Simulation summary

Task: estimate the PBEsol result for V2Cr2C3 (C2/m).
Answer: ρ_calc 6.06 g/cm3, decomposition energy (negative if stable) 48 meV atom⁻¹ and electronic DOS g(E_F) 0.67 per eV per atom

Task: estimate the r2SCAN+U result for CaNiGe2O6 (C2/c).
Answer: ρ_calc 4.79 g/cm3 and decomposition energy (negative if stable) 6 meV atom⁻¹

Q: What does r2SCAN+rVV10 give for monoclinic Rb2ZrSe3 (C2/c)?
A: The ρ_calc is 4.07 g/cm3, the decomposition energy (negative if stable) is -60 meV atom⁻¹ and the atomisation energy per atom is 4.21 eV atom⁻¹.

Q: What does r2SCAN give for monoclinic Mg2Ti7O15 (P21/m)?
A: The ρ_calc is 3.77 g/cm3, the decomposition energy (negative if stable) is -1 meV atom⁻¹, the atomisation energy per atom is 6.55 eV atom⁻¹ and the electronic DOS g(E_F) is 0.17 per eV per atom.

Task: estimate the r2SCAN result for cubic MgRu2P (Fm-3m).
Answer: ρ_calc 8.36 g/cm3, decomposition energy (negative if stable) 275 meV atom⁻¹, atomisation energy per atom 4.67 eV atom⁻¹ and electronic DOS g(E_F) 0.46 per eV per atom

Task: estimate the r2SCAN+rVV10 result for cubic ordered CdTe0.25S0.75 (P-43m).
Answer: ρ_calc 5.13 g/cm3, decomposition energy (negative if stable) 33 meV atom⁻¹ and atomisation energy per atom 2.82 eV atom⁻¹

Task: estimate the r2SCAN result for orthorhombic PtGeS (Pca21).
Answer: ρ_calc 9.69 g/cm3, decomposition energy (negative if stable) -214 meV atom⁻¹ and atomisation energy per atom 4.83 eV atom⁻¹

Task: estimate the rev-vdW-DF2 result for Ga2GeTe (I-42d).
Answer: ρ_calc 5.19 g/cm3, decomposition energy (negative if stable) -12 meV atom⁻¹ and electronic DOS g(E_F) 0.00 per eV per atom

Q: What does r2SCAN give for alpha-Pt12Si5?
A: The ρ_calc is 16.35 g/cm3, the decomposition energy (negative if stable) is 92 meV atom⁻¹, the atomisation energy per atom is 5.99 eV atom⁻¹ and the electronic DOS g(E_F) is 0.31 per eV per atom.
In experiments on it, the density is 16.83 g/cm³ (α, high-temperature, Pt12Si5 type).

Task: estimate the r2SCAN result for ScRh3Si2 (P6/mmm).
Answer: ρ_calc 7.42 g/cm3, decomposition energy (negative if stable) 111 meV atom⁻¹, atomisation energy per atom 5.89 eV atom⁻¹ and electronic DOS g(E_F) 0.28 per eV per atom

Task: estimate the r2SCAN result for TiAs2O7 (C2/c).
Answer: ρ_calc 4.07 g/cm3, decomposition energy (negative if stable) 5 meV atom⁻¹ and atomisation energy per atom 4.88 eV atom⁻¹

Task: estimate the r2SCAN+rVV10 result for Sc3As2Se (P-3m1).
Answer: ρ_calc 4.96 g/cm3, decomposition energy (negative if stable) 6 meV atom⁻¹, atomisation energy per atom 5.32 eV atom⁻¹ and electronic DOS g(E_F) 0.27 per eV per atom

Task: estimate the r2SCANh result for Y17Zr6TiO36 (P1).
Answer: ρ_calc 5.22 g/cm3 and decomposition energy (negative if stable) 82 meV atom⁻¹

Task: estimate the r2SCAN+rVV10 result for monoclinic ordered Sr0.5Ca0.5I2 (P2/m).
Answer: ρ_calc 4.12 g/cm3, decomposition energy (negative if stable) 11 meV atom⁻¹ and atomisation energy per atom 3.55 eV atom⁻¹

Q: What does r2SCAN give for HfFeGe2 (Pbam)?
A: The ρ_calc is 10.15 g/cm3, the decomposition energy (negative if stable) is 17 meV atom⁻¹, the atomisation energy per atom is 5.10 eV atom⁻¹ and the electronic DOS g(E_F) is 0.42 per eV per atom.

Q: What does r2SCAN give for cubic Pd16O (I-43m)?
A: The ρ_calc is 11.35 g/cm3, the atomisation energy per atom is 3.99 eV atom⁻¹ and the electronic DOS g(E_F) is 1.347 per eV per atom.

Q: What does r2SCAN give for tetragonal TaPd12In3 (P4/mmm)?
A: The ρ_calc is 11.85 g/cm3, the decomposition energy (negative if stable) is 7 meV atom⁻¹, the atomisation energy per atom is 4.54 eV atom⁻¹ and the electronic DOS g(E_F) is 0.34 per eV per atom.

Q: What does r2SCAN give for orthorhombic ZrTiC (Imma)?
A: The ρ_calc is 5.43 g/cm3, the decomposition energy (negative if stable) is 34 meV atom⁻¹, the atomisation energy per atom is 6.71 eV atom⁻¹ and the electronic DOS g(E_F) is 0.34 per eV per atom.

Q: What does r2SCAN+rVV10 give for tetragonal AgScTe2 (P-421m)?
A: The ρ_calc is 6.42 g/cm3, the decomposition energy (negative if stable) is 18 meV atom⁻¹ and the atomisation energy per atom is 4.01 eV atom⁻¹.

Task: estimate the r2SCAN result for tetragonal Ta8W56N (I4mm) (spin polarisation off).
Answer: ρ_calc 18.79 g/cm3, atomisation energy per atom 7.96 eV atom⁻¹ and electronic DOS g(E_F) 0.355 per eV per atom

Q: What does r2SCAN+rVV10 give for monoclinic Gd3BiO3 (C2/m)?
A: The ρ_calc is 8.92 g/cm3, the decomposition energy (negative if stable) is 5 meV atom⁻¹ and the atomisation energy per atom is 6.43 eV atom⁻¹.

Task: estimate the r2SCAN+rVV10 result for orthorhombic Li2Ga (Cmcm).
Answer: ρ_calc 3.06 g/cm3, decomposition energy (negative if stable) -7 meV atom⁻¹, atomisation energy per atom 2.40 eV atom⁻¹ and electronic DOS g(E_F) 0.21 per eV per atom

Q: What does r2SCAN give for rhombohedral Ca3Bi2Te6 (R-3m)?
A: The ρ_calc is 5.71 g/cm3, the decomposition energy (negative if stable) is 15 meV atom⁻¹ and the atomisation energy per atom is 3.38 eV atom⁻¹.

Task: estimate the r2SCAN result for triclinic Ta48S24Cl (P-1) (spin polarisation off).
Answer: ρ_calc 12.16 g/cm3, atomisation energy per atom 6.86 eV atom⁻¹ and electronic DOS g(E_F) 0.318 per eV per atom